First-principles data

Q: What does PBEsol give for Sn4MnSe5 in I4, No. 79?
A: The largest spin moment on one atom is 4.187 μB.

Q: What does TASK give for a lanthanum-on-strontium substitution (LaSr) (site 2 of 2) in AuSr8As5 in I-4, No. 82 (substitution level 1/16) (remark: doubtful: the result may have an error that comes from the set-up or the analysis)?
A: The largest spin moment on one atom is 0.076 μB.

Q: What does PBEsol give for AlVO3(110) surface in P21/m, No. 11 (d_slab = 10.4 Å) (remark: not the ground state)?
A: The largest spin moment on one atom is 1.698 μB.

Task: estimate the HSE06 result for a 2D slab of Nb2FeS6 in C2/m, No. 12 (1 monolayer).
Answer: largest spin moment on one atom 2.603 μB

Q: What does PBEsol+SOC give for MnCs2F5 in P4/mmm, No. 123 (remark: not the ground state)?
A: The largest spin moment on one atom is 3.639 μB and the largest orbital moment on one atom, in size is 0.032 μB.

Q: What does r2SCAN give for Mg2CuF8 in C2/m?
A: The largest spin moment on one atom is 0.589 μB and the median energy of the optical transitions is 1.506 eV.

Task: estimate the HISS result for dittmarite-type KH2NiPO5(100) surface (d_slab = 8.3 Å).
Answer: largest spin moment on one atom 1.785 μB

Task: estimate the rVV10 result for Ca2MnBr6 in P-31m.
Answer: largest spin moment on one atom 4.527 μB

Task: estimate the LDA result for Ir2Ca5SrO12 in P1, No. 1.
Answer: largest spin moment on one atom 0.001 μB

Task: estimate the rVV10 result for a carbon-on-nitrogen substitution (CN) in SbN2F5 in Immm, No. 71 (substitution level 1/8) (remark: doubtful: two programs disagree under rVV10).
Answer: largest spin moment on one atom 0.252 μB

Q: What does PBEsol give for Ir3Na3Cs6OCl17 in P1, No. 1?
A: The largest spin moment on one atom is 0.428 μB.

Q: What does r2SCAN give for PuSrO4(11-20) surface in R-3m, No. 166 (d_slab = 3.9 Å)?
A: The largest spin moment on one atom is 2.438 μB.

Task: estimate the TASK result for GdRbTe4(100) surface in P4/nbm, No. 125 (d_slab = 13.5 Å).
Answer: largest spin moment on one atom 6.807 μB

Q: What does r2SCAN give for Co2CuAs2O8 in P-1, No. 2?
A: The largest spin moment on one atom is 2.638 μB.

Q: What does PBEsol give for TiMn2Se4(010) surface in Cm, No. 8 (d_slab = 3.5 Å)?
A: The largest spin moment on one atom is 4.184 μB.

Q: What does LDA give for neutral gallium on the antimony site (GaSb) (site 1 of 4) in Al5GaSb6 in Pmm2, No. 25 (48-atom supercell)?
A: The largest spin moment on one atom is 0.000 μB.